DFT results

clean Mo(110) surface, reaction CHO2* → CHO* + O* at a full inhibitor layer of HCOOH (bound by HCOOH → CHO2* + ½ H2; 7.2 per nm²), cell footprint 1.54 nm² | r2SCAN+rVV10 | Bader charge of the reacting Mo atom at the transition state 0.71 e | Bader charge of the reacting C atom at the transition state 0.63 e | Bader charge of the reacting O atom at the transition state -0.84 e